Within DFT (r2SCAN), Ir (Fm$\bar{3}$m, no. 225) (stretched along [221], otherwise unconstrained) (remark: this method missed its lab check; in r2SCAN an instability sets in before the peak) is found to have an ideal tensile strength σ$_{ideal}$ at the first Cauchy stress maximum of 35.3 GPa and an ideal strength to Young's modulus ratio of 0.055.
Cu (Fm$\bar{3}$m, no. 225) (stretched along [110], otherwise unconstrained) was studied in DFT (PBEsol) (remark: the same calculation in r2SCAN missed its lab check), where its ideal tensile strength σ$_{ideal}$ at the first Cauchy stress maximum equals 5.66 GPa.
Mo (Im-3m) (under a constant hydrostatic pressure of 4 GPa, in tension along [100], other stresses relaxed, stress and strain counted from the hydrostatic state) was studied in RPBE (remark: not checked against measurements), where its ideal tensile strength σ$_{ideal}$ at the first Cauchy stress maximum equals 28.5 GPa and its ε$_{eng}$ at peak tensile stress equals 12.5 %.
An ordered alloy formed by replacing 1 out of every 16 Si atoms with In in Si (Fd$\bar{3}$m, no. 227) (electrically neutral F$\bar{4}$3m cell of Si$_{15}$In, tensile test along [111], fully relaxed apart from the imposed strain) was studied in DFT (r2SCAN) (remark: not checked against measurements; earlier instabilities weren't tested), where its ideal tensile strength σ$_{ideal}$ at the first Cauchy stress maximum equals 18.1 GPa, its ε$_{eng}$ at peak tensile stress equals 17.5 % and its relative change in theoretical tensile strength σ$_{th}$ vs. the pure host equals -15.4 %.
An ordered alloy with Y on 1 of 4 Al sites in AlN (P63mc) (wurtzite structure, neutral Al3YN4 cell of symmetry P3m1, Y fills whole (0001) planes, in tension along [0001], other stresses relaxed) was studied in DFT (r2SCAN) (remark: not checked against measurements; earlier instabilities weren't tested), where its ideal tensile strength σ$_{ideal}$ at the first Cauchy stress maximum equals 31.7 GPa, its ε$_{eng}$ at peak tensile stress equals 15 % and its relative change in theoretical tensile strength σ$_{th}$ vs. the pure host equals -25.8 %.
RuAl (Pm$\bar{3}$m, no. 221) (relaxed [100] tensile loading at a fixed hydrostatic pressure of 8 GPa, with the pressurized crystal as the stress and strain reference) was studied in RPBE (remark: not checked against measurements), where its ideal tensile strength σ$_{ideal}$ at the first Cauchy stress maximum equals 24.0 GPa and its ε$_{eng}$ at peak tensile stress equals 15 %.
Within HSE06 on r2SCAN geometries, C (Fd$\bar{3}$m, no. 227) (relaxed [100] tensile loading at a fixed hydrostatic pressure of 4 GPa, with the pressurized crystal as the stress and strain reference) (remark: not checked against measurements; in r2SCAN an instability sets in before the peak) is found to have an ideal tensile strength (ITS) estimate at the critical strain from r2SCAN of 236.4 GPa.
Within DFT (r2SCAN), interstitial B at the Σ7 (321)[-111] symmetric tilt grain boundary in bcc W (one B atom per 0.38 nm² of boundary, pulled along its normal at 0 K with the lateral lattice held, 60-site bicrystal 5.5 Å across at its narrowest with boundaries 13 Å apart) (remark: not checked against measurements; usually a few % past an instability) is found to have an ideal strength in tension, taken as the highest normal stress of 38.3 GPa.